First-principles data

Task: estimate the rev-vdW-DF2//r2SCAN+rVV10 result for the reaction [C5H7O2]* + Mo(CO)6 → [C5H7O2]Mo(CO)5* + CO at a full inhibitor layer of acetylacetone (enol) (bound by Hacac + OH* → C5H7O2* + H2O; 3.6 per nm²) on a-Al2O3 with an OH site density of 7.2 sites/nm² (1.11 nm² supercell) (remark: not checked against measurements; one patch of a glass that a learned potential made; the slab has a lower form).
Answer: ΔETS (vs. separated reactants) 0.86 eV, activation barrier from the adsorbed state 1.23 eV, reaction energy from the separated reactants to the adsorbed products 0.53 eV and reaction energy from the separated reactants to the separated products 0.54 eV

Task: estimate the rev-vdW-DF2 result for a single Hf-for-Ni substitution in the outermost atomic layer of the Ni-terminated (100) facet of δ-Ni2Si (crystal axes b, a, c in order of increasing length).
Answer: height of Hf relative to the top atomic plane of the clean surface 0.40 Å, Δr(Hf) relative to the lattice site 0.42 Å, shortest d(Hf–Si) 2.60 Å, shortest d(Hf–Ni) 2.63 Å, QTAIM charge of Hf 1.25 e and largest atomic displacement in the host lattice 0.35 Å

Q: What does HSE06 on r2SCAN geometries give for an In atom (bonded to 5 O; 3.72 Å from the defect) at an O vacancy holding one H (charge +1; as H on metal; the missing O was bonded to 3 In and 1 Zn; nearest metals Zn at 1.7 Å, In at 2.2 Å, In at 2.5 Å, In at 2.6 Å and In at 3.4 Å) in amorphous In-Ga-Zn-O (In:Ga:Zn = 3:1:2) (remark: such values missed their lab check, which had only other elements; a learned potential made the glass; includes a lasting rearrangement of the glass)?
A: The QCC C_Q for In-115 is -175 MHz.

Task: estimate the ωB97M-V/SMD//B3LYP-D4 with no outer waters result for aqueous [Ti(C2H5NO2)(OH)3(H2O)2]⁺ (distorted octahedral, singlet, ligand bound by 1 carboxyl O, protonated at amine N; ligand, in any protonation state: glycinate).
Answer: partial charge on Ti from IAO population analysis 1.49 e, intrinsic atomic orbital charge on the glycinate ligand 0.24 e, mean IAO fragment charge per aquo ligand 0.15 e, average IAO charge per hydroxide ligand -0.35 e and IAO charge on the most positive H 0.438 e

Task: estimate the r2SCAN+SOC result for ScRu3C (Pm-3m, no. 221) (remark: not checked against measurements).
Answer: (ħω_p)² 18.5 eV²

Q: What does ωB97X-D3(BJ) give for gaseous SnMe2I⁺ (singlet, cation of: iododimethyltin)?
A: The zero-point energy correction is 1.997 eV.

Task: estimate the RPBE result for the Σ9 (7 7 10)/(-1 -1 14)[1-10] asymmetric tilt grain boundary in bcc W (remark: not checked against measurements).
Answer: separation energy 4.46 J m-2

Task: estimate the PBE0-D3(BJ)//ωB97X-D3(BJ) result for the gas-phase dissociation NsBu2 → CH3CH2CH(CH3)NC(CH3)CH2CH3 + H (parent molecule: di-sec-butylaminyl radical) (remark: not checked against measurements).
Answer: D_0 1.27 eV

Task: estimate the r2SCAN+rVV10//rev-vdW-DF2 result for Ru(CO)4(a) → Ru(CO)3(a) + CO(a) on the (110) face of CsCl-prototype RuSi terminated by both Ru and Si (remark: the same calculation in rev-vdW-DF2 missed its lab check; an earlier saddle may be higher; it probably has a faster way to split; no saddle was found on the path).
Answer: barrier along the proposed path, relative to the adsorbed reactant 0.38 eV and peak energy of the proposed reaction pathway with respect to the gaseous reactant -3.31 eV

Q: What does LC-ωPBE-D3(BJ)/SMD//B3LYP-D4 give for the aqueous cleavage of the Si-C bond of Si(OH)F2-CH2SiH3 (a cluster model of SiC or SiCO) by acid hydrolysis with H3O⁺ (3 further explicit waters, etchant at 1 mol/L, associative path) (remark: this method missed its lab check; a structure keeps a stray imaginary mode; probably too high, as the hydronium must stay beside the bond)?
A: The relative Gibbs energy of the intermediate adduct (25 °C, separated reactants taken as zero) is 59.1 kJ/mol.

Q: What does HSE06 on r2SCAN geometries give for a Zn atom (bonded to 3 O; 2.67 Å from the defect) at interstitial H (charge -1; as a hydroxyl; nearest metals Ga at 2.4 Å, Zn at 2.7 Å, In at 2.7 Å, In at 2.9 Å and Ga at 2.9 Å) in low-density non-crystalline InGaZnO4 (mass density 4.75 g/cm³) (remark: such values missed their lab check; a learned potential made the glass; it may ionize in a larger cell; metals trap two of the electrons, and in HSE06 such forms are almost never as stable as charge +1)?
A: The ⁶⁷Zn NMR quadrupolar coupling parameter C_Q is 49.1 MHz.

Q: What does rev-vdW-DF2 give for the reaction RuO(EtCp)* → Ru(EtCp)* + O* on Ru(0001) (remark: this method puts whole depositions too far uphill)?
A: The reaction energy with each species adsorbed separately is -0.62 eV.

Q: What does PBEsol on r2SCAN geometries give for interstitial In in amorphous SiOCN containing 11% H (averaged over the lowest-energy site in each cell) (remark: not checked against measurements; the glass is a bond-switching model)?
A: The (+1/0) defect level above the top of the valence band is 2.90 eV.

Task: estimate the r2SCAN on r2SCAN+rVV10 geometries result for one CO molecule in a-SiN:H with 20 at.% H (Si44N62H26 model) (lowest-energy solute site in one amorphous cell, centred 2.99 Å from the nearest atom of the solute-free host, minimum solute–host separation r(C–H) = 2.55 Å) (remark: not checked against measurements; the glass is a bond-switching model; for the intact gas, which may also react with the glass).
Answer: E(host + dissolved gas) − E(host) − E(free gas) -0.21 eV

Task: estimate the HSE06 on r2SCAN geometries result for an O atom (bonded to 2 Ga and 1 Zn; 3.63 Å from the defect) at interstitial H (charge -1; as H on metal; nearest metals Zn at 1.7 Å, Ga at 1.7 Å, Zn at 2.3 Å, Zn at 2.7 Å and Ga at 3.1 Å) in amorphous In-Ga-Zn oxide (In:Ga:Zn = 4:1:1) (remark: such values missed their lab check; a learned potential made the glass; usually not the lowest form at this charge).
Answer: oxygen-17 quadrupolar coupling C_Q 5.81 MHz

Q: What does r2SCAN ΔSCF on r2SCAN+rVV10 geometries give for a C atom (bonded to 2 H, O and C; one of 4 alike) of intact adsorbed Si(OEt)4 on Rh(111) (clean surface) (1.01 nm⁻² coverage) (remark: its lab check passed, but had no case like this; the hole is probably overscreened in this small cell)?
A: The C 1s XPS peak position on a Fermi-referenced binding-energy scale calibrated with one measured line is 286.74 eV.